[r²SCAN] amorphous phase of InGaZnO4 (3 K/ps quench), O atom (of a hydroxyl; neighbours Ga at 2.03 Å (which has 5 O), In at 2.26 Å (6 O), Zn at 2.38 Å (5 O); H at 0.968 Å; 0.97 Å from the defect) at interstitial H (charge +1; as a hydroxyl; nearest metals Ga at 2.5 Å, Zn at 2.7 Å, Zn at 2.7 Å, In at 2.8 Å and Zn at 2.8 Å) (remark: not checked against measurements; a learned potential made the glass; without the cell's charged background, about 0.2 eV higher per unit of positive charge; with the core hole its sign may differ): O 1s binding energy shift without final-state effects, relative to the O average in the defect-free film = 0.73 eV, O 1s binding energy shift without final-state effects, relative to the same atom in the absence of the defect = 1.38 eV
[r²SCAN] amorphous indium zinc oxide with an atomic In:Zn ratio of 1:3, O atom (bonded to 1 In and 3 Zn; 3.85 Å from the defect) at an O vacancy (charge +2; the missing O was bonded to 2 In and 1 Zn; nearest metals In at 2.3 Å, Zn at 2.3 Å, In at 2.7 Å, Zn at 2.8 Å and Zn at 2.9 Å) (remark: not checked against measurements; a learned potential made the glass; without the cell's charged background, about 0.2 eV higher per unit of positive charge; with the core hole its sign may differ): O 1s binding energy shift without final-state effects, relative to the O average in the defect-free film = 0.14 eV, O 1s binding energy shift without final-state effects, relative to the same atom in the absence of the defect = 0.12 eV
[r²SCAN] amorphous mixed oxide of indium, gallium and zinc in the atomic proportions 2:1:1, O atom (bonded to 3 In and 1 Zn; 3.48 Å from the defect) at an O vacancy holding one H (charge -1; as H on metal; the missing O was bonded to 2 In and 1 Ga; nearest metals Ga at 1.5 Å, In at 1.7 Å, In at 2.3 Å, Ga at 3.8 Å and In at 3.9 Å) (remark: not checked against measurements; a learned potential made the glass; metals trap two of the electrons, and in HSE06 such forms are almost never as stable as charge +1; without the cell's charged background, about 0.2 eV higher per unit of positive charge; with the core hole its sign may differ): O 1s binding energy shift without final-state effects, relative to the O average in the defect-free film = 0.06 eV, O 1s binding energy shift without final-state effects, relative to the same atom in the absence of the defect = -0.20 eV
[r²SCAN] amorphous In-Ga-Zn oxide (In:Ga:Zn = 3:1:2), O atom (bonded to 2 In and 1 Ga; 3.13 Å from the defect) at an O vacancy (charge 0; the missing O was bonded to 3 In; nearest metals In at 1.8 Å, In at 1.8 Å, In at 2.1 Å, Ga at 3.6 Å and Zn at 3.7 Å) (remark: not checked against measurements; a learned potential made the glass; with the core hole its sign may differ): O 1s binding energy shift without final-state effects, relative to the O average in the defect-free film = 0.12 eV, O 1s binding energy shift without final-state effects, relative to the same atom in the absence of the defect = 0.07 eV
[r²SCAN] amorphous Ga-Zn oxide (Ga:Zn = 1:5), O atom (bonded to 4 Zn; 2.76 Å from the defect) at interstitial H (charge -1; as a hydroxyl; nearest metals Zn at 2.5 Å, Zn at 2.5 Å, Zn at 2.6 Å, Zn at 2.6 Å and Zn at 3.1 Å) (remark: not checked against measurements; a learned potential made the glass; metals trap two of the electrons, and in HSE06 such forms are almost never as stable as charge +1; includes a lasting rearrangement of the glass; without the cell's charged background, about 0.2 eV higher per unit of positive charge; with the core hole its sign may differ): O 1s binding energy shift without final-state effects, relative to the O average in the defect-free film = 0.04 eV, O 1s binding energy shift without final-state effects, relative to the same atom in the absence of the defect = 0.29 eV
[r²SCAN] amorphous indium zinc oxide with an atomic In:Zn ratio of 2:1, O atom (bonded to 2 In and 2 Zn; to 3 In and 2 Zn without the defect; 3.24 Å from the defect) at an O vacancy holding one H (charge -1; as H on metal; the missing O was bonded to 3 In; nearest metals In at 2.0 Å, In at 2.0 Å, In at 2.2 Å, In at 3.3 Å and In at 3.8 Å) (remark: not checked against measurements; a learned potential made the glass; the structure isn't a minimum in HSE06; it may ionize in a larger cell; metals trap two of the electrons, and in HSE06 such forms are almost never as stable as charge +1; includes a lasting rearrangement of the glass; without the cell's charged background, about 0.2 eV higher per unit of positive charge; with the core hole its sign may differ): O 1s binding energy shift without final-state effects, relative to the O average in the defect-free film = 0.09 eV, O 1s binding energy shift without final-state effects, relative to the same atom in the absence of the defect = 0.34 eV
[r²SCAN] amorphous In-Ga-Zn oxide (In:Ga:Zn = 10:1:1), O atom (bonded to 4 In; 3.11 Å from the defect) at an O vacancy holding two H (charge 0; as two H on metals; the missing O was bonded to 4 In; nearest metals In at 2.1 Å, In at 2.2 Å, In at 2.3 Å, In at 2.3 Å and In at 3.4 Å) (remark: not checked against measurements; a learned potential made the glass; with the core hole its sign may differ): O 1s binding energy shift without final-state effects, relative to the O average in the defect-free film = 0.14 eV, O 1s binding energy shift without final-state effects, relative to the same atom in the absence of the defect = 0.10 eV
[r²SCAN] amorphous In-Ga-Zn oxide (In:Ga:Zn = 1:3:6), O atom (bonded to 2 Ga and 1 Zn; 2.98 Å from the defect) at an O vacancy (charge 0; the missing O was bonded to 1 In, 2 Ga and 1 Zn; nearest metals Ga at 1.6 Å, Ga at 1.7 Å, Zn at 1.8 Å, In at 2.8 Å and Ga at 3.2 Å) (remark: not checked against measurements; a learned potential made the glass; with the core hole its sign may differ): O 1s binding energy shift without final-state effects, relative to the O average in the defect-free film = -0.09 eV, O 1s binding energy shift without final-state effects, relative to the same atom in the absence of the defect = -0.02 eV